formula; space group; case; measured; theory; remark; result
Cd₅S₃Se₂; C2; neutral Se_S (site 2 of 2), 30-atom supercell; -; DFT (PBEsol); -; "computed largest eigenvalue gap in the neighborhood of the Fermi level 0.756 eV; computed gap between the highest occupied and lowest unoccupied levels 0.756 eV"
Ge₆Si₉Sb; C2/m; widely separated impurity pair; -; HSE06 hybrid DFT; -; "computed largest eigenvalue gap in the neighborhood of the Fermi level 0.550 eV; computed gap between the highest occupied and lowest unoccupied levels 0.000 eV"
Fr2MnCl4; I4/mmm; Se substituting for Cl (next to 2 Mn), 1 in 16; -; DSH; -; "computed largest eigenvalue gap in the neighborhood of the Fermi level 3.310 eV; computed gap between the highest occupied and lowest unoccupied levels 2.928 eV; total spin moment m_s of the cell 1 μ_B; highest spin moment of any atom 4.664 μ_B"
LiHSe; Cc; -; -; DD-RSH-CAM; -; "computed largest eigenvalue gap in the neighborhood of the Fermi level 5.088 eV; computed gap between the highest occupied and lowest unoccupied levels 5.088 eV"
Nb₂Mo₂O₁₁; R-3m; W_Mo, substituted fraction x = 1/4; -; r2SCANh; -; "computed largest eigenvalue gap in the neighborhood of the Fermi level 3.391 eV; computed gap between the highest occupied and lowest unoccupied levels 3.391 eV"
cubic InAs; F-43m; C_As, substituted fraction x = 1/16; undoped InAs (sphalerite, F-43m): band gap = 0.36 eV (at Γ); HSE06 hybrid DFT; -; "computed largest eigenvalue gap in the neighborhood of the Fermi level 0.377 eV; computed gap between the highest occupied and lowest unoccupied levels 0.000 eV"
alpha-As2Te3; C2/m; -; band gap = 1.0 eV (298 K); HSE06 hybrid DFT; -; "computed largest eigenvalue gap in the neighborhood of the Fermi level 0.820 eV; computed gap between the highest occupied and lowest unoccupied levels 0.820 eV"
AlN; Fm-3m; -; AlN (2H, P63mc): band gap = 6.2 eV (direct); DD-r2SCANH; -; "computed largest eigenvalue gap in the neighborhood of the Fermi level 7.104 eV; computed gap between the highest occupied and lowest unoccupied levels 7.104 eV"
SrLa₂ZrO₆; R3; vanadium substitutional on Zr, substituted fraction x = 1/4; -; r2SCAN+D3(BJ)-ATM; doubtful; computed largest eigenvalue gap in the neighborhood of the Fermi level 2.040 eV
Mg2SnZnO4; Pmm2; Cu substituting for Zn, 1 in 4; -; DD-RSH-CAM; doubtful; computed largest eigenvalue gap in the neighborhood of the Fermi level 2.345 eV
Rb₂ScAgF₆; I4/mmm; -; -; HSE06 hybrid DFT; -; "computed largest eigenvalue gap in the neighborhood of the Fermi level 5.159 eV; computed gap between the highest occupied and lowest unoccupied levels 5.159 eV"
CdSn₅Se₆; C2/m; -; -; HSE06 hybrid DFT; -; "computed largest eigenvalue gap in the neighborhood of the Fermi level 0.411 eV; computed gap between the highest occupied and lowest unoccupied levels 0.411 eV"